Simulation summary

Q: What does DFT-r2SCAN give for Ru in P63/mmc (under [10-11] uniaxial tensile stress)?
A: The length of the most stretched Ru–Ru bond at 10% tensile strain is 2.984 Å, the length of the most stretched Ru–Ru bond at 10.6% tensile strain is 3.024 Å, the length of the most stretched Ru–Ru bond at 11.2% tensile strain is 3.083 Å and the length of the most stretched Ru–Ru bond at 12.5% tensile strain is 3.561 Å.

Task: estimate the DFT-r2SCAN result for RuAl in Pm-3m (under (110)[1-10] shear, all other stress components relaxed).
Answer: Ru–Ru distance for the most elongated Ru–Ru neighbor pair under 17.5% shear strain 3.286 Å, Ru–Ru distance for the most elongated Ru–Ru neighbor pair under 21% shear strain 3.356 Å, Ru–Ru distance for the most elongated Ru–Ru neighbor pair under 23.5% shear strain 3.407 Å, Ru–Ru distance for the most elongated Ru–Ru neighbor pair under 24.5% shear strain 3.430 Å, Ru–Ru distance for the most elongated Ru–Ru neighbor pair under 25.4% shear strain 3.451 Å and Ru–Ru distance for the most elongated Ru–Ru neighbor pair under 26.2% shear strain 3.472 Å